Li3CuFe3O8 (space group R-3m) by r2SCAN+U => formation energy from the elements -1.60 eV/atom
Tl2MnSnF6 (space group R-3) by r2SCAN+U => formation energy from the elements -2.34 eV/atom
Al6 Ir5 Pt1 (space group Cmmm, orthorhombic) by DFT (r2SCAN) => formation energy from the elements -1.01 eV/atom
As2 Ni3 (space group Ibam, orthorhombic) by DFT (r2SCAN) => formation energy from the elements -0.27 eV/atom
In3 Ni8 Sc1 (space group P3m1, trigonal) by DFT (r2SCAN) => formation energy from the elements -0.20 eV/atom
F1 Se1 (space group P1, triclinic) by r2SCAN+rVV10 => formation energy from the elements -1.11 eV/atom
NaZnHP2O7 (space group P-1) by DFT (r2SCAN) => formation energy from the elements -2.15 eV/atom
Sc3CoP2 (space group Pnma) by DFT (r2SCAN) => formation energy from the elements -1.23 eV/atom
LaRhAl4Ge2 (space group P4/mmm) by DFT (r2SCAN) => formation energy from the elements -0.69 eV/atom
Co1 Nb2 Se6 (space group C2/m, monoclinic) by r2SCAN+rVV10 => formation energy from the elements -0.73 eV/atom
Ir2 Mn1 Rh5 (space group I4/mmm, tetragonal) by DFT (r2SCAN) => formation energy from the elements -0.12 eV/atom
ScRhIrIn (space group F-43m) by DFT (r2SCAN) => formation energy from the elements -0.84 eV/atom
MgIrGa2 (space group Cmcm) by DFT (r2SCAN) => formation energy from the elements -0.49 eV/atom
Sr2CuAgSb2 (space group P-6m2) by r2SCAN+rVV10 => formation energy from the elements -0.83 eV/atom
α-AgVO3 (space group C2/c) by DFT (r2SCAN) => formation energy from the elements -1.85 eV/atom
Ba3 In2 (space group C2/c, monoclinic) by DFT (r2SCAN) => formation energy from the elements -0.51 eV/atom
CoNi4Zn (space group P4/mmm) by DFT (r2SCAN) => formation energy from the elements -0.06 eV/atom
As3 Ca2 Ni1 Pd4 (space group P-4m2, tetragonal) by DFT (r2SCAN) => formation energy from the elements -0.68 eV/atom
C3 Ta2 Zr2 (space group C2/m, monoclinic) by DFT (r2SCAN) => formation energy from the elements -0.87 eV/atom
Ba4ZnSi3 (space group Pmm2) by DFT (r2SCAN) => formation energy from the elements -0.43 eV/atom
Bi1 Mg2 Na2 P1 (space group P4mm, tetragonal) by DFT (r2SCAN) => formation energy from the elements -0.61 eV/atom
NbPd (space group P4/mmm) by DFT (r2SCAN) => formation energy from the elements -0.30 eV/atom
Li2MnSiO4 (space group Pnma) by r2SCAN+U => formation energy from the elements -2.63 eV/atom
tinaksite (K2NaCa2TiSi7O19(OH)) by DFT (r2SCAN) => formation energy from the elements -2.96 eV/atom